DFT results

band alignment in G0W0 (on r2SCAN's bands) predicts that the (101) surface of Li2C2 (space group Immm) has an E_vac − E_VBM at the G0W0 level of 7.21 eV and a G0W0 electron affinity of the most stable surface of 1.25 eV.
r2SCAN+rVV10 gives Ca₂PI (space group R3̄m) a magnetic moment per atom of 0.0 Bohr magnetons per atom.
r2SCAN+U gives KYMnWO6 (space group P21) a maximum on-site magnetic moment of 4.14 Bohr magnetons, a magnetization of 0.00 T and a lowest energy among non-FM spin configurations, referenced to FM of -4 meV per magnetic atom.
r2SCAN+U gives FeCu₇Sr₁₆O₂₈ (space group P1) an atomic volume of 14 Å3/atom.